Computed values

DD-r2SCAN predicts that a missing As atom paired with a Si-for-As substitution in cubic gallium arsenide (net magnetization 0 μB (q = 0), 1 μB (q = -1)) (remark: one charge is never the lowest (negative U); such values missed their lab check) has an E_rel (q = 0, from the q = -1 geometry) of 0.39 eV, a Huang-Rhys parameter for charge state 0, from the relaxed geometry of charge state -1 of 32, an effective phonon energy ħΩ in charge state 0, along the 0/-1 configuration coordinate of 12 meV, an E_rel (q = -1, from the q = 0 geometry) of 0.49 eV, a Huang-Rhys parameter for charge state -1, from the relaxed geometry of charge state 0 of 38 and an effective phonon energy ħΩ in charge state -1, along the 0/-1 configuration coordinate of 13 meV.
HSE06 ΔSCF on r2SCAN+rVV10 geometries predicts that a surface Hf atom (bonded to 6 O, and to I of the adsorbate; 1.9 Å below the adsorbate-free surface's top heavy atom) beside intact adsorbed HI on hydroxylated monoclinic HfO₂(1̄11) surface (2.3 terminal OH/nm², 2.3 bridging OH/nm²) (coverage = 0.76/nm2) (remark: its lab check passed, but had no case like this; its calibration, in a metal, may not carry over; at best metastable, as a reacted form is lower; less sure for a transition metal in a compound) has a BE(Hf 4f7/2) relative to E_vac of the surface prior to adsorption (single-line experimental calibration) of 21.47 eV.
HSE06//r2SCAN+rVV10 gives initially bare rutile GeO2(110), after replacing 3.7 O per nm² by 2 Br each (1.07 nm² cell) (remark: a rebuilt layer, which a real surface needn't reach; sensitive to the slab's thickness; this coverage is unstable against its neighbours, or a lower structure was missed) a change in the vacuum level from the unmodified surface, with potentials aligned deep in the slab of 0.00 eV.
r2SCAN gives a Ga atom (bonded to 5 O; 3.43 Å from the defect) at interstitial H (charge -1; as H on metal; nearest metals Ga at 1.6 Å, Ga at 1.8 Å, Ga at 2.8 Å, Ga at 2.9 Å and Ga at 3.0 Å) in non-crystalline Ga₂O₃ (remark: not checked against measurements; a learned potential made the glass; usually not the lowest form at this charge; without the cell's charged background, about 0.2 eV higher per unit of positive charge; with the core hole its sign may differ) an initial-state chemical shift of the Ga 1s binding energy from its mean in the defect-free film of -0.39 eV and an initial-state Ga 1s core-level shift (CLS) from the same atom's binding energy in the pristine structure of -0.08 eV.
PBEsol on HSE06 geometries gives a Rh-for-Zr substitution in baddeleyite (zirconia) (charge +2, spin 3/2, about C1 symmetry, nucleus: O with 1 Rh at 1.91 Å and 2 Zr at 2.11 to 2.19 Å, 1.91 Å from the atom with the most spin, mean of 2 alike) (remark: a lower, rearranged state exists) a ¹⁷O isotropic hyperfine coupling constant of -2.66 MHz, a ¹⁷O anisotropic HFCC A_aniso (A∥ = A_iso + 2A_aniso) of -5.71 MHz, a ¹⁷O quadrupolar coupling constant CQ of -5.59 MHz and an atomic spin population (Voronoi partitioning) of 0.143 electrons.
RPBE//rev-vdW-DF2 predicts that the reaction Cu(hfac)2* + H* → Cu(hfac)* + Hhfac* on Al/Cu-terminated θ-CuAl2(101) (Hhfac: hexafluoroacetylacetone (enol), hfac: hexafluoroacetylacetonate) (remark: a bond is so stretched that an adsorbate may be little more than its pieces; the barrier may be far too high, as the path may not begin at the reactant's lowest pose; only an estimate, as no saddle converged) has an activation energy Ea (reference: reactants adsorbed separately) of 1.26 eV.
PBEsol on rescaled r2SCAN geometries gives an extra He atom in amorphous WSi2 (in one cell, at the most stable site, with nearby atoms Si 2.50, Si 2.50, Si 2.58, Si 2.59, Si 2.61, Si 2.62, Si 2.62, W 2.94, W 2.95, W 3.32, W 3.32, W 3.52 Å away, without zero-point energy) (remark: not checked against measurements; a learned potential made the glass) a solution energy of helium at the most stable site per atom, w.r.t. He gas of 1.18 eV.
HSE06 + one-dimensional multiphonon theory gives a Ti-for-Sn substitution in cassiterite (tin dioxide) (net magnetization 1 μB (q = +1), 0 μB (q = 0)) (remark: other routes probably dominate; such values missed their lab check badly, and real capture can be far faster) an electron capture cross-section σn at 300 K via direct multiphonon emission, defect charge q = +1 before capture of 2.1e-22 cm², an electron capture cross-section σn at 150 K via direct multiphonon emission, defect charge q = +1 before capture of 3.3e-23 cm², an electron capture cross-section σn at 450 K via direct multiphonon emission, defect charge q = +1 before capture of 1e-21 cm², an electron capture coefficient Cn at 300 K by direct multiphonon capture, initial charge state +1 of 5.1e-15 cm³/s and a local Arrhenius activation energy of the electron-capture cross-section σn at about 300 K, trap charge +1 before capture of 0.10 eV.
ωB97M-V//r2SCAN+rVV10 gives the ligand transfer F* + HI → I* + HF, which hands I to a top Li atom (originally bonded to 5 F) on LiF(100) (1.18 nm² cell) (remark: r2SCAN+rVV10 missed its lab check on barriers; no saddle was found; the ligand ends on another atom) a reaction barrier with respect to the adsorbed reactant of 0.59 eV.
rev-vdW-DF2 gives the band of the umbrella of CH3 bonded to O (one mode per cell) at the reacting site after the step O-H* + SiMe3(OMe) → O-SiMe2(OMe)* + CH4 on amorphous SiO₂ surface carrying 4.1 × 10¹⁴ OH/cm² (lateral cell size 1.5 nm²) (remark: such values missed their lab check in r2SCAN+rVV10; one small patch, and a learned potential made the glass; the product may have lower forms) a harmonic frequency of 1430 cm^-1.
r2SCAN molecular dynamics gives one impact of a neutral 25 eV H atom on F/Si(100) at a coverage of 13.5 atoms/nm² (starting from the clean p(2×2) buckled-dimer surface) (normal incidence, aimed 0.1 Å from the highest Si atom, on a line passing 1.30 Å from F 0.8 Å above the top and 1.50 Å from F 0.6 Å above the top, slab at 0 K, depth measured below the host's highest atom, negative above it) (remark: the pseudopotentials make the closest collision's repulsion too low; one trajectory, not a mean) a slab kinetic energy at 0.1 fs of 0.00 eV, a slab kinetic energy at 1 fs of 0.00 eV, a slab kinetic energy at 2 fs of 0.00 eV, a slab kinetic energy at 2.9 fs of 0.00 eV, a slab kinetic energy at 4 fs of 0.13 eV and a slab kinetic energy at 4.5 fs of 0.80 eV.
HSE06 on r2SCAN geometries gives an In atom (bonded to 4 O; to 5 O without the defect; 2.69 Å from the defect) at an O vacancy (charge 0; the missing O was bonded to 2 In and 1 Ga; nearest metals In at 1.6 Å, Ga at 1.8 Å, In at 2.7 Å, Ga at 3.0 Å and Ga at 3.3 Å) in amorphous In-Ga oxide (In:Ga = 1:2) (remark: such values missed their lab check, which had only other elements; a learned potential made the glass) a ¹¹⁵In quadrupolar coupling constant C_Q of 296 MHz.